DFT results

Calculations on ZrTaCo2 (Amm2) with r2SCAN+SOC yield a Zr orbital moment for magnetization along the a axis of 0.011 Bohr magnetons.

With r2SCAN+SOC, we obtain for V5Mn4Ru (P4/mmm) a Ru orbital moment for magnetization along the c axis of 0.032 Bohr magnetons and a Ru orbital moment for magnetization along the a axis of 0.030 Bohr magnetons.

Calculations on CrNi2Ir (I-4m2) with r2SCAN+SOC yield a Cr orbital moment for magnetization along [1 −1 0] of 0.034 Bohr magnetons and a Cr orbital moment for magnetization along the c axis of 0.018 Bohr magnetons.

With r2SCAN+SOC, we obtain for TiV5Mn6 (Cmmm) a Ti orbital moment for magnetization along the c axis of -0.018 Bohr magnetons and an orbital moment μ_L of Ti for b-axis magnetisation of -0.017 Bohr magnetons.

With r2SCAN+SOC, we obtain for TiCrGeC (P-3m1) a Cr orbital moment for magnetization along the c axis of -0.013 Bohr magnetons and a Cr orbital moment for magnetization along the a axis of -0.010 Bohr magnetons.

With r2SCAN+SOC, we obtain for MnPd5Sn (P4/mmm) a Mn orbital moment for magnetization along the c axis of 0.018 Bohr magnetons, a Sn orbital moment for magnetization along the c axis of -0.003 Bohr magnetons, a Mn orbital moment for magnetization along the a axis of 0.016 Bohr magnetons and a Sn orbital moment for magnetization along the a axis of 0.001 Bohr magnetons.

With r2SCAN+SOC, we obtain for FeNi6Rh2 (C2/m) an orbital moment μ_L of Fe for spins parallel to [0.72 0 1] of 0.058 Bohr magnetons, an orbital moment μ_L of Rh for spins parallel to [0.72 0 1] of 0.052 Bohr magnetons, an orbital moment μ_L of Fe for b-axis magnetisation of 0.054 Bohr magnetons and an orbital moment μ_L of Rh for b-axis magnetisation of 0.049 Bohr magnetons.

Calculations on Ru2CrSi (P4/mmm) with r2SCAN+SOC yield a Cr orbital moment for magnetization along the a axis of -0.015 Bohr magnetons.

With r2SCAN+SOC, we obtain for MgMnPd2 (P4/mmm) a Mn orbital moment for magnetization along the c axis of 0.008 Bohr magnetons and a Mn orbital moment for magnetization along [1 −1 0] of 0.010 Bohr magnetons.

Calculations on Co4PtGa5 (P4/mmm) with r2SCAN+SOC yield a Pt orbital moment for magnetization along the c axis of 0.015 Bohr magnetons.

Calculations on CoPd2 (I4/mmm) with r2SCAN+SOC yield a Pd orbital moment for magnetization along the a axis of 0.026 Bohr magnetons.

With r2SCAN+SOC, we obtain for Fe2CoPt (I4/mmm) a Fe orbital moment for magnetization along the c axis of 0.067 Bohr magnetons, a Co orbital moment for magnetization along the c axis of 0.061 Bohr magnetons, a Fe orbital moment for magnetization along the a axis of 0.070 Bohr magnetons, a Co orbital moment for magnetization along the a axis of 0.058 Bohr magnetons and a Pt orbital moment for magnetization along the a axis of 0.106 Bohr magnetons.